First-principles data

We ran PBEsol with a finer k-mesh on r2SCAN+rVV10 geometries on a ferroelectric Pca2_1 Hf0.5Zr0.5O2(001) film sandwiched between Mo(110) electrodes under short-circuit conditions (8 cation planes thick, ordered alloy, bcc Mo strained to fit the film, abrupt single-domain model, polarization counted from cubic fluorite, with 1/6 O added for each outermost cation at its top interface, at the top electrode) (remark: the same calculation in r2SCAN+rVV10 missed its lab check; includes any change in the interface's bonding) and found that its ΔφBn on switching P from pointing toward the electrode to pointing away from it is -0.23 eV.

We ran RPBE on C GB diffusion, Σ5 (001) twist boundary in fcc Ir (remark: the same calculation in r2SCAN missed its lab check) and found that its energy difference between substitutional C and the most stable state of C there is 0.52 eV and its energy of interstitial C above the most favourable C configuration there is 0.00 eV.

We ran r2SCAN+rVV10 on the band of the rock of CH3 bonded to N (mixed with the antisymmetric deformation of CH3 bonded to N; the highest in wavenumber of 4 such; 4 modes per cell) at the reacting site after the step Hf(NMe2)4 → Hf(NMe2)3* + NMe2* on pristine Ru(0001) (1.0 nm² cell) (remark: not checked against measurements; the product may have lower forms) and found that its IR intensity per cell from the dynamic dipole normal to the surface is 12 km/mol.

We ran r2SCAN+rVV10 on a gain peak (mostly the C-O stretch of O bonded to C and two Mo; the highest in wavenumber of 3 such) in the infrared difference spectrum (after less before, reacting groups only, field normal to the surface, 20 cm-1 line width) of the step Ru(dmbd)(CO)3 → Ru(dmbd)(CO)2* + CO* (dmbd = 2,3-dimethylbutadiene) on bare Mo(110) (1.1 nm² cell) (remark: not checked against measurements; the product may have lower forms) and found that its IR band strength gained per cell, quoted for a single line with the same peak height is 13 km/mol.